First-principles data

RuTi (No. 221), vacancy-mediated Li diffusion, substitutional on the Ti site, paired with V_Ti by r2SCAN meta-GGA → q_Bader(Li) at the transition state 0.84 e, magnetic moment of Li at the transition state 0 Bohr magnetons, saddle-point relaxation volume -3.5 Å3, shortest Li-Ru interatomic distance at the saddle point 2.68 Å, shortest Li-Ti interatomic distance at the saddle point 2.97 Å
Ni3Si (No. 221), Li(i) diffusion by r2SCAN meta-GGA → q_Bader(Li) at the transition state 0.79 e, magnetic moment of Li at the transition state 0 Bohr magnetons, saddle-point relaxation volume 16.3 Å3, shortest Li-Ni interatomic distance at the saddle point 1.94 Å, shortest Li-Si interatomic distance at the saddle point 2.27 Å